DFT results

an O dangling bond (backed by one Si) with added H near the interface of SiO2 on the polar faces of 4H-SiC (3.3 Å into the amorphous SiO2 from interface 1, the Si face, (0001), of 4H-SiC against SiO2) was studied in DFT (r2SCAN) (remark: one site in one model; a lower structure may be missing; the same calculation in HSE06 missed its lab check), where its binding energy (positive if bound) relative to interstitial H 4.1 Å into the amorphous SiO2 (Fermi level at the VBM of 4H-SiC) equals 3.16 eV, its binding energy (positive if bound) relative to interstitial H 4.1 Å into the amorphous SiO2 (Fermi level at mid-gap of 4H-SiC) equals 3.75 eV and its binding energy (positive if bound) relative to interstitial H 4.1 Å into the amorphous SiO2 (Fermi level at the CBM of 4H-SiC) equals 2.32 eV.
an O vacancy with added H near the interface of amorphous SiO2 on amorphous InGaZnO4 (0.3 Å into the amorphous SiO2 from interface 1) was studied in hybrid DFT (HSE06) (remark: one site in one model; a nearby site is lower; a lower state of another sort isn't counted; not checked against measurements), where its binding energy of H relative to interstitial H at 4.1 Å into the amorphous SiO2, positive for bound, EF at the a-InGaZnO4 CBM equals 1.46 eV.